DFT results

r²SCAN+rVV10 run on Zn2SiSe4 (space group I-4), (100) surface finished: ionization energy = 5.6 eV
r²SCAN+rVV10 run on Ag1 Br4 Cl2 Cs2 Ga1(112) surface (space group I4/mmm) finished: ionization energy = 6.2 eV